DFT results

With r2SCAN, we obtain for Nb substituting for Hf in HfCoSi (Pnma) (1 in 8) an electronic DOS in a window of about ±0.4 eV centered on the Fermi energy of 0.621 states/eV per atom. With HISS, we obtain for the v_Al× defect in AlInBSb3 (Imm2) (30-atom cell) an electronic DOS in a window of about ±0.4 eV centered on the Fermi energy of 0.197 states/eV per atom. With HSE06, we obtain for the v_Ge× defect (site 5 of 7) in Ge7Si3C4 (Cm) (42-atom cell) an electronic DOS in a window of about ±0.4 eV centered on the Fermi energy of 0.118 states/eV per atom. With r2SCAN, we obtain for the In_Pd× defect (site 1 of 2) in In6Pd6Ca (C2/m) (26-atom cell) an electronic DOS in a window of about ±0.4 eV centered on the Fermi energy of 0.418 states/eV per atom. With TPSS, we obtain for TaCs2I6 (Fm-3m) an electronic DOS in a window of about ±0.4 eV centered on the Fermi energy of 0.770 states/eV per atom. Calculations on the Sc_Ta defect (site 1 of 2) in 4Hb-TaSe2 (P63/mmc) (1 in 16) with HISS (remark: doubtful: the cells may differ in a second way, such as a distortion that only some of them made, so their differences needn't come from the stated change) yield an electronic DOS in a window of about ±0.4 eV centered on the Fermi energy of 0.360 states/eV per atom. Calculations on a vanadium atom occupying a Ta lattice site in Mo3Nb2Ta (Cmm2) (1 in 4) with HSE06 yield an electronic DOS in a window of about ±0.4 eV centered on the Fermi energy of 0.631 states/eV per atom. Calculations on the B_i× defect in Ti3Zr2N5 (Immm) (50-atom cell) with HSE06 yield an electronic DOS in a window of about ±0.4 eV centered on the Fermi energy of 0.306 states/eV per atom. With HSE06, we obtain for the Bi_Se defect (next to 3 Pd) in a sheet of SnPdSe3 (1 in 12) (remark: doubtful: the average over energy may be far from the value at the Fermi level itself, and can even change the other way) an electronic DOS in a window of about ±0.4 eV centered on the Fermi energy of 0.229 states/eV per atom. Calculations on the Li_Au defect in AuTi4C2As (P-6m2) (1 in 4) with vdW-DF-cx yield an electronic DOS in a window of about ±0.4 eV centered on the Fermi energy of 0.678 states/eV per atom. With r2SCAN, we obtain for the Fe_Mn defect in SnMnNa2O4 (P2/m) (1 in 4) an electronic DOS in a window of about ±0.4 eV centered on the Fermi energy of 0.056 states/eV per atom, a DOS spin polarization near E_F of -48.77 %, a total spin moment per cell of 19.02 μ_B and a largest local spin magnetic moment μ_spin of 4.386 μ_B. With r2SCAN, we obtain for Sc substituting for Zr in YZr2N3 (P-3m1) (1 in 8) an electronic DOS in a window of about ±0.4 eV centered on the Fermi energy of 0.258 states/eV per atom.